Simulation summary

## a-InGaZnO₄, O atom (bonded to 2 In, 1 Ga and 1 Zn; 3.20 Å from the defect) at an O vacancy (charge +2; the missing O was bonded to 1 Ga and 3 Zn; nearest metals Zn at 2.1 Å, Zn at 2.6 Å, Zn at 2.7 Å, Ga at 2.9 Å and In at 3.5 Å)
HSE06 on r2SCAN geometries results
remark: such values missed their lab check; a learned potential made the glass
oxygen-17 quadrupolar coupling C_Q: 2.53 MHz